Calculated properties

Within DFT-PBEsol, rhombohedral magnesium aluminum hafnium oxide MgAl$_2$HfO$_6$ (No. 155) is found to have a CBM effective mass of 0.48 m_0. As measured, TaC (rock salt, Fm-3m) has a bulk modulus of 283 GPa (single crystal, from measured single-crystal elastic constants). TaC (F-43m) was studied in PET-OMat-S (machine-learned potential), where its compression modulus equals 220 GPa. tetragonal strontium aluminum hafnium oxide SrAl$_2$HfO$_6$ (No. 123) was studied in MACE-MPA-0 (machine-learned potential), where its compression modulus equals 184 GPa. tetragonal barium titanium tantalum oxide Ba$_2$TiTaO$_6$ (No. 123) (-2% biaxial strain parallel to (001)) was studied in DFT-PBEsol, where its average volume per atom equals 12.8 Å^3/atom. Within PET-OMat-S (machine-learned potential), monoclinic Ti$_2$TaCo$_3$ intermetallic (No. 8) is found to have an enthalpy of formation of -0.17 eV per atom. Within mBJ, monoclinic Mg$_2$TiSiO$_6$ (No. 8) (remark: doubtful) is found to have an orientationally averaged effective hole mass (harmonic average) of 4.787 m_0. Within LAK, tetragonal BaNbO$_2$S (No. 123) is found to have a density of states within about 0.2 eV of the Fermi energy of 0.307 states/eV per atom. Within optB88-vdW, monoclinic GeBiSbS$_4$ (No. 8) is found to have an enthalpy of formation of -0.52 eV per atom.